Calculated properties

We ran DFT-r2SCAN on tetragonal Ce₂Ni₂Al intermetallic (P4/mbm) and found that its V/N is 19.1 Å³ per atom.

We ran DFT-r2SCAN on rhombohedral MnNi₂Zn₂ intermetallic (R3̄m) and found that its site magnetic moment (max.) is 3.69 μB, its μ_0M_s is 0.87 T, its abs((N_↑ − N_↓)/(N_↑ + N_↓)) at E_F is 27 % and its ferromagnetic stabilization energy relative to the lowest competing magnetic order is 67 meV per magnetic atom.